At the r2SCAN+rVV10 level, the reaction Si3H8(g) → Si3H7* + H* (dissociative adsorption) at two neighbouring rebonded atoms at a step's foot (bare Si and bare Si) on otherwise H-covered Si(001)-(2×1) with SB steps (rebonded) (4.73 nm² cell) (remark: not checked against measurements) shows an adsorption energy before reaction (negative if bound) of -0.61 eV and a reaction energy (from the separated reactants to the product) of -2.74 eV. At the r2SCAN+rVV10 level, the etch step (*O)2Si(OH)2 + HF(g) → (*O)2SiF(OH) + H2O(g) (HF replacing OH) on amorphous SiO₂ surface with an OH density of 4.1 nm⁻² (at a site where one Si atom starts bonded to O at 1.60, O at 1.63, O at 1.64, O at 1.64 Å, 1.45 nm² cell) (remark: not checked against measurements; one patch of a glass that a learned potential made; one site of one small amorphous model; the surface is metastable, as it has a lower form) shows an adsorption energy before reaction (negative if bound) of -0.62 eV, a reaction energy (from the separated reactants to the separated products) of -0.25 eV, a reaction energy (from the separated reactants to the separated products, at the best site found) of -0.31 eV, a reaction energy (from the separated reactants to the adsorbed products, before desorption) of -0.44 eV and a desorption energy of the gaseous product of 0.19 eV.